Calculated properties

InGaN2 (R3m), -1% uniaxial strain along [0001] by GFN1-xTB (tight binding) => ΔE vs. the undeformed cell 0.573 meV atom⁻¹, uniaxial stress (tension positive) -1.237 GPa
ordered Ta0.5Nb0.5N (C2/m, No. 12), +1.5% biaxial strain in the (001) plane by MACE-MPA-0 (machine-learned potential) => ΔE vs. the undeformed cell 9.200 meV atom⁻¹, mean in-plane stress (negative in compression) 8.906 GPa
ordered Sn0.5Ge0.25Si0.25 (C2/m, No. 12), +4.5% biaxial strain in the (100) plane by PET-MAD-S 1.6 (machine-learned potential) => ΔE vs. the undeformed cell 39.24 meV atom⁻¹, mean in-plane stress (negative in compression) 4.664 GPa
AgIn6Ni3 (P3m1, No. 156), -3.6% biaxial strain in the (11-20) plane, other dimensions held by PET-MAD-S 1.6 (machine-learned potential) => ΔE vs. the undeformed cell 36.25 meV atom⁻¹, mean in-plane stress (negative in compression) -9.709 GPa
CHfSeZr (R3m, No. 160), +2.4% biaxial strain in the (0001) plane by r2SCAN (remark: doubtful: it includes the strain energy of another functional's geometry) => ΔE vs. the undeformed cell 0.547 meV atom⁻¹
GaSSeTl (P-6m2, No. 187), -2% uniaxial strain along [1-100] by PET-OMAD-S+D3(BJ) (machine-learned potential) => ΔE vs. the undeformed cell 1.906 meV atom⁻¹, uniaxial stress (tension positive) -1.278 GPa
ordered AlAs0.5Sb0.5 (R3m, No. 160), +1.6% biaxial strain in the (0001) plane, other dimensions held by PET-OMat-S+D3(BJ) (machine-learned potential) => ΔE vs. the undeformed cell 5.939 meV atom⁻¹, mean in-plane stress (negative in compression) 2.235 GPa
monoclinic InSe (C2/m), +3.6% biaxial strain in the (001) plane by vdW-DF-cx => ΔE vs. the undeformed cell 14.99 meV atom⁻¹, mean in-plane stress (negative in compression) 2.535 GPa
C2SiZr (Cm, No. 8), -3% uniaxial strain along [001], other dimensions held by PET-MAD-S 1.6 (machine-learned potential) => ΔE vs. the undeformed cell 13.20 meV atom⁻¹, uniaxial stress (tension positive) -11.56 GPa
Sb4S3SeTe2, sheet, +2.4% uniaxial strain in its plane, at right angles to a shortest lattice vector by PET-MAD-S 1.6+D3(BJ) (machine-learned potential) => ΔE vs. the undeformed cell 2.688 meV atom⁻¹, uniaxial stress (tension positive) 0.501 N/m
WMoO4 (Cmmm), +1.5% uniaxial strain along [010], other dimensions held by RPBE (remark: doubtful: it includes the strain energy of another functional's geometry) => ΔE vs. the undeformed cell -1.395 meV atom⁻¹
GaO6Sc3 (R3, No. 146), +0.5% biaxial strain in the (0001) plane by PBEsol => ΔE vs. the undeformed cell 0.561 meV atom⁻¹, mean in-plane stress (negative in compression) 1.855 GPa